Crystal  Symmetry  System  Method  Remark  Formation enthalpy [eV atom⁻¹]
orthorhombic Mg<sub>4</sub>Mo<sub>3</sub>WN<sub>8</sub>  Imm2  -  r2SCAN meta-GGA  -  -1.12
cubic MgNi<sub>2</sub>Al  Fm-3m  -  DFT-LDA  doubtful: it includes the strain energy of another functional's geometry  -0.44
Ti4SiC2Sb  P-6m2  -  optPBE-vdW  doubtful: it includes the strain energy of another functional's geometry  -0.75
monoclinic Ga<sub>2</sub>Se<sub>5</sub>  C2/m  2D sheet, thickness 1 layer  r2SCAN+D4  doubtful: it includes the strain energy of another functional's geometry  -0.40
triclinic CuAg<sub>3</sub>Cd<sub>2</sub>Ge<sub>2</sub>Se<sub>4</sub>Te<sub>4</sub>  P1  -  DFT (PBEsol)  -  -0.19
orthorhombic TaMoW<sub>2</sub>B<sub>2</sub>  Cmmm  -  DFT (PBEsol)  -  -0.42
Al6N4AsP  Cm  -  r2SCAN meta-GGA  -  -1.18
Cs2HgSnTe4  No. 121  -  PET-OMat-S (machine-learned potential)  -  -0.60
monoclinic Mg<sub>8</sub>RuRh<sub>3</sub>Ir<sub>2</sub>Au<sub>2</sub>  Pm  -  DFT (PBEsol)  -  -0.34
Sc3ZnC  Cmcm  -  HSE06 hybrid DFT  -  -0.47
monoclinic Hf<sub>4</sub>Zn<sub>2</sub>In<sub>5</sub>  P2/m  -  SOGGA11  -  -0.20
tetragonal Ti<sub>2</sub>Pt  I4/mmm  -  DFT (PBEsol)  -  -0.72
Cd2Zn4SSe5  Cm  -  DFT (PBEsol)  -  -0.63
Zr2TiCo6P6  Fmmm  -  optPBE-vdW  doubtful: it includes the strain energy of another functional's geometry  -0.80
monoclinic La<sub>2</sub>Ir<sub>2</sub>Ga<sub>3</sub>  C2/m  -  r2SCAN meta-GGA  -  -0.79
hexagonal Zr<sub>3</sub>Rh<sub>2</sub>AuAl<sub>3</sub>  P-62m  -  MS-B86bl  doubtful: it includes the strain energy of another functional's geometry  -0.85